Computed values

Calculations on tetragonal Mo2CdCaO8 [#82] with DFT-PBE yield a calculated VBM–CBM gap of 2.68 eV. Calculations on tetragonal PbLi2NAs [#123] (+0.5% biaxial strain in the (001) plane) with MACE-MPA-0 (machine-learned potential) (remark: without LO-TO splitting) yield an ω_max(Γ) of 479 1/cm. With DFT-PBE, we obtain for orthorhombic GeSnO3 [#38] (remark: without LO-TO splitting) an ω_max(Γ) of 658 1/cm. With PBE+D3, we obtain for cubic K2SeBr6 (potassium hexabromoselenate) [#225] (-2% uniaxial strain along [111]) (remark: doubtful) a harmonic mean of the directional hole effective masses of 1.035 m₀. With DFT-r2SCAN, we obtain for monoclinic IrTi3Si4 [#6] (-1% biaxial strain in the (001) plane) a calculated VBM–CBM gap of 0.00 eV. With r²SCANh, we obtain for tetragonal Zn2Mg3S5 [#139] a calculated VBM–CBM gap of 1.71 eV. Calculations on tetragonal ZnCa2N2 [#139] (+2.4% biaxial strain in the (001) plane, other dimensions held) with DFT-PBEsol (remark: doubtful) yield a static relative permittivity of 17.6. Calculations on Mg2CdZnO4 [P4/mmm] (-3% biaxial strain in the (001) plane) with DFT-PBEsol yield a volume of 10.3 Å3/atom. Calculations on rhombohedral AlGaSb2 [#160] with DFT-PBEsol yield a total-energy difference E − E(ordered P-4m2) of -0.819 meV atom⁻¹. With PET-MAD-S 1.6 (machine-learned potential), we obtain for orthorhombic NbTiO4 [#65] (-1.5% uniaxial strain along [100]) an E_strained − E_unstrained of 3.517 meV atom⁻¹ and a uniaxial stress σ (positive in tension) of -6.788 GPa. Calculations on rhombohedral GaInZn3O6 [#160] with DFT (LDA) yield a harmonic mean of the directional hole effective masses of 1.011 m₀. With TPSS, we obtain for filled skutterudite Fe4LaSb12 a total magnetic moment per atom of 0.06 μB/atom. Calculations on Pt6GeSi2 [P-6] with LAK yield an average DOS within approximately ±0.2 eV of the Fermi level of 0.185 states/eV per atom. Calculations on rhombohedral SnSi7 [#146] (at 6 GPa) with DFT (LDA) yield a calculated VBM–CBM gap of 0.00 eV. Calculations on trigonal Mo3WS3Se5 [#156] with GFN1-xTB (tight binding) (remark: doubtful: it relaxed to a cell whose proportions differ from the given one's by over 8%) yield a volume of 18.8 Å3/atom. With GFN1-xTB (tight binding), we obtain for hexagonal AlB5N6 [#189] a calculated smallest direct gap of 2.215 eV.